Compound & System & Method & Remark & Adsorption energy before reaction (negative if bound) [eV] & Reaction energy (from the separated reactants to the product) [eV] \\
\hline
otherwise hydrogen-terminated Si(001) 2x1 surface with rebonded SB-type steps & reaction Ga(CH3)3(g) → Ga(CH3)2* + CH3* (dissociative adsorption) at the two atoms of the upper terrace's last dimer (bare Si and bare Si), surface cell area 4.73 nm² & RPBE//r2SCAN+rVV10 & not checked against measurements; a bare dimer is flat rather than buckled in some state & -0.11 & -2.05 \\